First-principles data

We ran DFT-PBE on Cd2ZnTe3 (P3m1) and found that its second-order elastic constant C33 is 69.33 GPa, its second-order elastic constant C44 is 13.90 GPa, its Poisson's ratio from the Hill-averaged bulk and shear moduli is 0.317, its longitudinal wave velocity of the polycrystalline aggregate is 3.259 km s⁻¹, its isotropic aggregate VS is 1.687 km s⁻¹ and its Debye temperature derived from elastic moduli is 174.1 K.